DFT results

| compound | space group | system | functional | result | observed |
|---|---|---|---|---|---|
| Ge3Si2C(100) surface | Imm2, orthorhombic | 7.3 Å film | DFT (LDA) | work function 4.98 eV | - |
| CoAuAl3(11-20) surface | P3m1, trigonal | 6.1 Å film | DFT (LDA) | mean nearest-neighbor separation 2.420 angstrom; film thickness t from the outermost nuclear positions 4.253 angstrom; minimum atomic pair distance r_min 2.314 angstrom | - |
| defect chalcopyrite CdGa2Se4 | I-4 | - | DFT-PBEsol | total (electronic + ionic) dielectric constant 11.0 | static permittivity 9.7 (in the basal plane) |
| BeBr2 | C2/c | Sb substituting for Be, 1 in 10 | PBE+D3(BJ) | average distance from the impurity site to the 4 nearest atoms 2.834 angstrom; relative change in mean atomic volume 8.620 % | - |